{"compound": "amorphous Ga-Zn mixed oxide with a molar Ga-to-Zn ratio of 1:1", "system": "O atom (bonded to 2 Ga and 1 Zn; 3.01 Å from the defect) at interstitial H (charge -1; as a hydroxyl; nearest metals Zn at 2.5 Å, Ga at 2.5 Å, Zn at 2.5 Å, Ga at 2.6 Å and Ga at 3.0 Å)", "method": "LAK on r²SCAN geometries", "remark": "such values missed their lab check; a learned potential made the glass; metals trap two of the electrons; includes a lasting rearrangement of the glass", "¹⁷O C_Q [MHz]": 5.62}